crystal & symmetry & case & functional & remark & result \\
\hline
amorphous In-Zn oxide (In:Zn = 1:3) & - & Zn atom (bonded to 4 O; to 5 O without the defect; 3.85 Å from the defect) at an O vacancy (charge +2; the missing O was bonded to 4 Zn; nearest metals Zn at 1.5 Å, Zn at 1.9 Å, Zn at 2.8 Å, Zn at 2.9 Å and Zn at 3.0 Å) & LAK on r2SCAN geometries & such values missed their lab check; a learned potential made the glass; includes a lasting rearrangement of the glass & C_Q (e²qQ/h) of ⁶⁷Zn -22.9 MHz \\
Ti(C6H6)2 surface species on the silicon termination of C54-TiSi2(111) with CH3 preadsorbed at an areal density of 7.7 nm⁻² & - & in-plane cell area 1.82 nm² & RPBE//rev-vdW-DF2 & the same calculation in rev-vdW-DF2 missed its lab check on clean surfaces; the surface itself rearranges & E_ad (negative = bound) 0.55 eV \\
bare Re(0001) & - & ordered monolayer of the phosphonic acid C8H19O3P (R-PO(OH)2 → RPO3H* + ½ H2, R = octyl), 5.08 molecules per nm², 1 per cell & BEEF-vdW on rev-vdW-DF2 geometries & this kind of calculation missed its lab check; such changes were mostly too negative & ΔWF upon coating -2.59 eV \\
atomic fluorine adsorbed on iridium (111) with nitrogen preadsorbed at 3.9 atoms/nm² & - & in-plane cell area 1.03 nm² & r2SCAN+rVV10//rev-vdW-DF2 & the same calculation in rev-vdW-DF2 missed its lab check on clean surfaces & E_ad (negative = bound) -3.51 eV; adsorption energy penalty vs. the clean surface (positive = weaker binding) 0.00 eV \\
bare AlN(10-10) & - & Cl atom (in Cl3Si; bonded to Si; Cl-Si 2.02 Å; one of 2 alike) of the adsorbed product of the step Si2Cl6 → SiCl3* + SiCl3* (SiCl3 = trichlorosilyl), coverage 1.08 per nm² & HSE06 ΔSCF on r2SCAN+rVV10 geometries & not checked against measurements; the product may have lower forms & Cl 2p3/2 core-electron binding energy shift (ΔCEBE) relative to Cl bound to Si in an isolated Si2Cl6 molecule -1.37 eV \\
the aqueous cleavage of the Sn-O bond of Sn(OH)3-OIn(OH)2(H2O) (a cluster model of an oxide of In, Ga, Zn or Sn, such as IGZO or ITO) by F⁻ & - & 3 further explicit waters, etchant at 1 mol/L, a path on which the metal first binds the new group & r2SCAN-D4/SMD//B3LYP-D4 & this method missed its lab check; the change with temperature is unreliable; the metal has fewer neighbors than in many solids, so may react far more easily than its film; the metal may hold too few waters; ωB97M-V's barriers on metals are below measured ones; forms with a further bridge, which can be much lower, were left out & common logarithm of the transition-state theory (TST) rate per bond per second in 1 molar etchant at 80 °C 4.5 \\
cubic CoSi & P213, #198 & free-standing 0.76 nm thick (111) film, non-symmetric slab of 12 atomic layers, top terminated by Co at 0.71 Å above the next Si plane, ordered H adsorbate layer at 3 atoms/nm² on that face, 300 K, conduction along [10-1] & PBEsol on rescaled r2SCAN geometries & not checked against measurements; functionals differ widely on its moments & Sharvin conductance per unit width 2.14 G₀/nm; ballistic conductance per unit cross-sectional area 0.218 ×10¹⁵ S/m²; ratio of ballistic conductance per cross-sectional area to that of the bulk 2.87; σ/σ_bulk (same constant τ) 1.77; G↑/(G↑ + G↓) in the ballistic limit (↑ = majority spin) 44 %; ballistic conductance relative to the clean film along the same crystal direction 0.777 \\
H transfer to the surface (SiH4* → SiH3* + H*) on the Si-terminated NbSi2(10-12) slab with a preadsorbed I layer of 5.2 atoms nm⁻² & - & in-plane cell area 1.53 nm² & RPBE//rev-vdW-DF2 & the layer rearranges into a higher form than its reference, and a lower one may exist; the surface itself rearranges; the reactant is unbound in this method, so this means little & transition-state energy relative to the adsorbed reactant 0.23 eV \\
pre-reaction complex of the gas-phase protolysis GaF3 + CH3CH(CH3)OH → Ga(CH3CH(CH3)O)F2 + HF & - & 2S+1 = 1 & PW6B95-D3(BJ)//ωB97X-D3(BJ) & not checked against measurements & enthalpy relative to the separated reactants at 298 K -130.3 kJ/mol \\
glassy SiO2 of low density & - & reaction Si-O + NH3 → Si-NH2 + H-O of one molecule with one Si-O bond, single typical site: bond length 1.63 Å, Si under attack with 4 O neighbors, departing O with 2 Si neighbors and a bond angle of 127° & rev-vdW-DF2 on r2SCAN+rVV10 geometries & barely checked against measurements; the glass is a bond-switching model; other bonds change too; probably about 0.2 eV too low, to judge by coupled cluster on molecules; includes the molecule's move from another atom, where it may react more easily & E_act with respect to the molecule's most favorable state next to the bond 2.46 eV \\
GaN(0001) surface with 3/4 of the topmost Ga atoms terminated by OH and the remaining 1/4 by H2O & - & surface O atom (bonded to 2 H and Ga; donating 2 H bonds to O; level with the adsorbate-free surface's top heavy atom; one of 2 alike) beside reacted MoF6 (turned into F6MoO (with O from the slab, on Ga)), θ = 0.95 nm⁻² & HSE06 ΔSCF on r2SCAN+rVV10 geometries & its lab check passed, but had no case like this; the slab has an unscreened polarization field; the surface is metastable, as it has a lower form; the slab's own field lowers the top's lines by roughly 0.2 eV against the substrate's; other products may be lower & O 1s core-level binding energy (CLBE, from the surface's pre-adsorption vacuum level, aligned to one measured peak) 537.86 eV \\
amorphous In-Ga oxide (In:Ga = 1:1) & - & Ga atom (bonded to 5 O at 1.83 to 2.13 Å), defect-free, quenched sample 6 & HSE06 on r2SCAN geometries & such values missed their lab check; a learned potential made the glass & ⁷¹Ga C_Q -13.7 MHz \\
gaseous Hf(MeCp)2 & - & name: bis(methylcyclopentadienyl)hafnium & binary-encounter-Bethe (BEB) theory on G0W0 levels//ωB97X-D3(BJ) & not checked against measurements; a ground state's spin is unsure & maximum total EI cross section 37.5 Å²; energy of the electron-impact ionisation cross-section maximum 66 eV \\
amorphous mixed oxide of indium, gallium and zinc in the atomic proportions 3:1:2 & - & O atom (bonded to 2 In and 2 Zn; 3.40 Å from the defect) at interstitial H (charge +1; as a hydroxyl; nearest metals Zn at 2.4 Å, Zn at 2.5 Å, Zn at 2.7 Å, Zn at 2.8 Å and Ga at 3.1 Å) & LAK on r2SCAN geometries & such values missed their lab check; a learned potential made the glass & nuclear quadrupole coupling constant C_Q of ¹⁷O 1.29 MHz \\
ZrSSe (Se/Zr/S, bottom to top) atop monolayer SnSe2, AbC BaC stacking & - & stacking order: bottom → top, anions: uppercase, in-plane lattices: strained to match & r2SCAN+rVV10 & not checked against measurements & valence-band maximum (VBM) aligned to the vacuum above the slab (at a fraction 0.24 of the Γ→M line) -6.228 eV; layer 1 contribution to the VBM (layers counted from the bottom) 99 %; layer 2 contribution to the VBM (layers counted from the bottom) 1 %; CBM energy at the M point referenced to the top-surface vacuum level -5.185 eV; layer 1 character of the conduction-band minimum (bottom layer = 1) 99 %; layer 2 character of the conduction-band minimum (bottom layer = 1) 1 % \\
thermal ALD of TaSi2 on Si-terminated TaSi2(10-12) from TaH3Cp2, then Si2H6 & - & doses: 10 Pa for 2 s then 100 Pa for 10 s, with 5 s purges & a mean-field microkinetic model on r2SCAN+rVV10//rev-vdW-DF2 (worse than guessing on published processes) & this model missed its lab check; the model has no sink for the precursor's carbon, so any that stays limits growth; saturation is unsure, as dense layers rebuild the surface; no growth of TaSi2, with solid SiC favoured; that may be false, as this functional puts deposition too far uphill & net Si GPC at 100 °C 0.00 atoms/nm²; net Ta GPC at 100 °C 0.00 atoms/nm²; net Si GPC at 200 °C 0.00 atoms/nm²; net Ta GPC at 200 °C 0.00 atoms/nm²; net Si GPC at 300 °C 0.00 atoms/nm²; net Ta GPC at 300 °C 0.00 atoms/nm² \\
the reaction Ni(CH2CHCH2)(Cp)* → Ni(CH2CHCH)(Cp)* + H* on Ni-terminated δ-Ni2Si(100) (axes b < a < c) precovered with 4.8 I per nm² & - & 1.05 nm² cell & harmonic transition-state theory on optB88-vdW//rev-vdW-DF2 & the same calculation in rev-vdW-DF2 missed its lab check on clean surfaces' barriers; the barrier may be too high, as the path starts above the reactants' lowest state; the layer rearranges into a higher form than its reference, and a lower one may exist; may be too fast, as any rise to the separated fragments isn't counted & log₁₀ of the forward rate constant k_f (s⁻¹) at 200 °C -2.0; log₁₀ of the forward rate constant k_f (s⁻¹) at 300 °C 0.5; log₁₀ of the forward rate constant k_f (s⁻¹) at 400 °C 2.3; common logarithm of the reaction probability per surface collision from the gas phase at 300 °C, layer blocking not included -8.4 \\
wurtzite BeO & - & diffusion of the F_O-V_O complex, path: the lowest for long-range travel within one plane, charge +1 & DFT (r2SCAN) & not checked against measurements & diffusion energy barrier 4.45 eV \\
the aqueous conversion of [Ce(C4H4O6)(OH)(H2O)4]⁺ (dodecahedral, singlet, ligand bound by 1 alcohol OH and 2 carboxyl O, protonated at alcohol O and coordinated alcohol O) to [Ce(C4H4O6)(OH)(H2O)5]⁺ (dodecahedral, singlet, ligand bound by 1 alcohol O and 1 carboxyl O, protonated at alcohol O and carboxyl O) & - & balanced by liquid water; ligand, in any protonation state: L-tartrate & LC-ωPBE-D3(BJ)/SMD//B3LYP-D4 with no outer waters & not checked against measurements & standard free energy change ΔG° at 25 °C 14.3 kJ/mol \\
tetragonal (P42/nmc) Hf0.5Zr0.5O2 with Si on 6.25% of the cation sites and Ce on 6.25% of the cation sites & - & stress-free, one quasi-random Hf14Zr14Si2Ce2O64 cell & r2SCAN+rVV10 & not checked against measurements; the tetragonal cell is distorted, and is tetragonal only on average & pseudocubic short-axis length 5.059 Å; intermediate pseudocubic lattice constant 5.085 Å; largest pseudocubic lattice parameter 5.256 Å \\
4H-SiC & P63mc & Sc on Si's site next to Ti on Si's site, 4H polytype, charge -1, on the Si site with 4 C at 1.88 to 1.89 Å, atom: Sc with 4 C at 2.10 to 2.14 Å, part of the defect & r2SCAN ΔSCF & such values missed their lab check, which had only other elements & Sc 2p core-level binding energy shift relative to substitutional Sc on the Si site in charge state -1 0.06 eV; initial-state contribution to the Sc 2p core-level shift relative to substitutional Sc on the Si site in charge state -1 0.09 eV; core-hole screening contribution to the Sc 2p binding-energy shift with respect to substitutional Sc_Si with charge -1 -0.03 eV \\
Al2O3 (amorphous, 7.2 surface OH per nm²) & - & C atom (bonded to 3 H and C; 5.3 Å above the adsorbate-free surface's top heavy atom; one of 3 alike) of intact adsorbed Zr(NEtMe)4, θ = 0.45 nm⁻² & PBEsol ΔSCF on r2SCAN+rVV10 geometries & not checked against measurements; one small patch, and a learned potential made the glass; the surface is metastable, as it has a lower form; at best metastable, as a reacted form is lower; a bond of the surface opens & C 1s chemical shift with respect to C bonded to 3 H and C in TEMAZ vapor 0.12 eV \\
vapor-phase ligand metathesis of SiH2I2 with SnCl4 giving SiHClI2 and SnHCl3 & - & - & PW6B95-D3(BJ)//ωB97X-D3(BJ) & not checked against measurements & activation enthalpy at 298 K relative to the separated reactants on the singlet surface 109.2 kJ/mol \\
cubic Al3Sc & Pm-3m, #221 & randomly placed Ga atoms on Al sites, 5.8 defects per 100 lattice sites, i.e. 8% of the Al sublattice & LDA on PBEsol geometries & - & electronic density of states at the Fermi energy, N(E_F) 0.33 states/(eV atom) \\